Within r2SCAN + Landauer transport, Ru solute at the Σ5 (310)[001] STGB in bcc W (substituting for W, 6.3 solute atoms per nm²) (remark: this method missed its lab check on pure metals' clean boundaries; the solute changed the boundary's structure; the functionals differ widely on the added resistance; may not be converged) is found to have a RA_doped − RA_clean of 0.070 fΩ m², an area-specific resistance of 1.21 fΩ m², a mean reflection coefficient for electrons of 51.2 % and a Landauer conductance per unit area of 0.4246 ×10¹⁵ S/m².